Calculated properties

clean Cu(111) compared with amorphous SiO2 with an OH density of 4.1 nm⁻², initial uptake of triethylaluminium after the inhibitor (dimethylamino)trimethylsilane (100 Pa; a full layer wherever it stays), precursor at 10 Pa | transition-state theory on r2SCAN+rVV10 (no better than guessing on published processes) (remark: this method missed its lab check on sticking probabilities; first steps on ideal surfaces, not a film's selectivity; one patch of a glass that a learned potential made; the slab has a lower form; this approach missed its lab check on selectivity; uptake on Cu(111) may be too high; uptake on SiO2 may be too high) | orders of magnitude by which uptake on Cu(111) is faster than on SiO2 at 150 °C 19.2 | orders of magnitude by which uptake on Cu(111) is faster than on SiO2 at 250 °C 16.9